formula & symmetry & case & method & remark & result \\
\hline
ordered Hf$_{0.5}$Ti$_{0.5}$WO$_{4}$ & No. 35 & - & rSCAN & - & density of states within about 0.4 eV of the Fermi level 0.337 states/eV per atom \\
Sc$_{2}$Pd$_{2}$Pb & No. 127 & neutral interstitial nitrogen, 30-atom host supercell & r²SCAN+SOC & - & density of states within about 0.4 eV of the Fermi level 0.505 states/eV per atom \\
famatinite-type Cu$_{3}$AsSe$_{4}$ & - & magnesium incorporated on the arsenic sublattice, 1 in every 4 substituted & r²SCAN+rVV10 & - & density of states within about 0.4 eV of the Fermi level 0.472 states/eV per atom \\
Co2ZrSi2 & I4/mmm & In substituting for Co, 25% In & GGA-PBEsol & - & density of states within about 0.4 eV of the Fermi level 0.545 states/eV per atom \\
TaNb$_{4}$Ti$_{2}$C$_{7}$ & No. 166 & nitrogen incorporated on the carbon sublattice (next to 6 Ti), 4.76% N doping & r²SCAN+rVV10+SOC & - & density of states within about 0.4 eV of the Fermi level 0.313 states/eV per atom \\
Ba$_{2}$Au$_{5}$Ag$_{5}$ & No. 47 & neutral barium-site vacancy (next to 12 Ag and 6 Au), 24-atom host supercell & r²SCAN & - & density of states within about 0.4 eV of the Fermi level 0.306 states/eV per atom \\
Hf$_{2}$Ni$_{4}$ZnAl & No. 164 & lead incorporated on the aluminum sublattice, 1 in every 4 substituted & r²SCAN & - & density of states within about 0.4 eV of the Fermi level 0.565 states/eV per atom \\
Hf$_{4}$FeIr$_{3}$ & No. 139 & neutral iridium-on-hafnium antisite defect, 32-atom host supercell & GGA-PBEsol & - & density of states within about 0.4 eV of the Fermi level 0.722 states/eV per atom; spin polarisation near the Fermi level 2.41 %; largest spin moment on one atom 1.673 μB \\
A15 Mo$_{3}$Sn & - & arsenic incorporated on the tin sublattice, 25% As doping & GGA-PBEsol & - & density of states within about 0.4 eV of the Fermi level 0.547 states/eV per atom \\
La$_{2}$Ni$_{2}$Ga & No. 15 & zinc incorporated on the gallium sublattice, 1 in every 6 substituted & HSE & - & density of states within about 0.4 eV of the Fermi level 0.523 states/eV per atom \\
Ga$_{3}$N$_{2}$As & No. 156 & neutral nitrogen-site vacancy (site 3 of 4), 36-atom host supercell & DFT-LDA & - & density of states within about 0.4 eV of the Fermi level 0.164 states/eV per atom \\
Sc$_{2}$Pt$_{3}$Al & No. 166 & hafnium incorporated on the scandium sublattice, 12.5% Hf doping & GGA-PBEsol & - & density of states within about 0.4 eV of the Fermi level 0.590 states/eV per atom \\
W$_{2}$Ru$_{3}$Ir$_{3}$ & No. 187 & - & rMS-RPBEl & - & density of states within about 0.4 eV of the Fermi level 0.544 states/eV per atom \\
OsOCl$_{2}$ & No. 71 & - & DFT-LDA & doubtful & density of states within about 0.4 eV of the Fermi level 0.245 states/eV per atom \\
ZrCo$_{3}$B$_{2}$ & No. 191 & carbon incorporated on the boron sublattice, 1 in every 12 substituted & r²SCAN & - & density of states within about 0.4 eV of the Fermi level 0.484 states/eV per atom \\
Fe2CoNi3 & Cmmm & - & r²SCAN+rVV10 & - & density of states within about 0.4 eV of the Fermi level 0.550 states/eV per atom; spin polarisation near the Fermi level -53.49 %; largest spin moment on one atom 3.041 μB \\
ordered ScTe$_{0.5}$Se$_{0.5}$ & No. 194 & chlorine incorporated on the tellurium sublattice, 1 in every 8 substituted & r²SCAN+SOC & - & density of states within about 0.4 eV of the Fermi level 0.506 states/eV per atom \\
TaNb3Ni4 & I4mm & - & r²SCAN & - & density of states within about 0.4 eV of the Fermi level 0.616 states/eV per atom; shear modulus (Hill average) 71.88 GPa; Young's modulus (Hill average) 193.6 GPa; energy of mixing from TaNi and NbNi in the P4/nmm structure 0.450 meV/atom; Poisson's ratio (Hill average) 0.347; longitudinal speed of sound in a polycrystal 5.523 km/s \\
AmOCl & P4/nmm & I substituting for Cl, 1 in 8 & LDA+U & doubtful & density of states within about 0.4 eV of the Fermi level 0.002 states/eV per atom \\
BaNi3 & P63/mmc & Sr substituting for Ba, 1 in 8 & r²SCAN & - & density of states within about 0.4 eV of the Fermi level 1.042 states/eV per atom \\
Sc$_{10}$Sb$_{3}$Te$_{3}$ & No. 189 & - & r²SCAN & - & density of states within about 0.4 eV of the Fermi level 0.757 states/eV per atom \\
ZrNi$_{4}$P$_{2}$ & No. 136 & neutral zirconium-site vacancy, 28-atom host supercell & HSEsol & - & density of states within about 0.4 eV of the Fermi level 0.469 states/eV per atom \\
In3Ga3P2Sb4 & Cm & Si substituting for In (site 3 of 3), 1 in 9 & BEEF-vdW & - & density of states within about 0.4 eV of the Fermi level 0.131 states/eV per atom \\
ZrNi$_{4}$Ag & No. 216 & - & GGA-PBEsol & - & density of states within about 0.4 eV of the Fermi level 0.762 states/eV per atom \\